DFT results

formula, space group, case, theory, result
Pb4CdS5, I4, -, GGA-PBEsol, computed smallest direct gap 0.846 eV
Mg2Zr2PdAuIn2, P-4m2, -, r²SCAN+rVV10, computed band gap 0.0 eV
MoCu5, R32, -, HISS, computed band gap 0.0 eV
LuIn8As9, Cm, middle pair, HSE, shortest distance between the two Lu atoms 6.127 Å
MgLaIrGe2, I-4m2, "(100) surface, 10.4 Å film", BEEF-vdW, density of states within about 0.2 eV of the Fermi level 0.582 states/eV per atom
CdCl2, R-3m, "free-standing 2D crystal, N = 2 layers", HSE06@PBE, electron affinity 3.8 eV
Pd3Tl2SeS, R3m, -, rMS-RPBEl, volume 21 Å³/atom
PrCu2P2, P4/nmm, -, GGA-PBEsol, density of states within about 0.4 eV of the Fermi level 1.363 states/eV per atom; spin polarisation near the Fermi level 82.82 %; largest spin moment on one atom 1.983 μB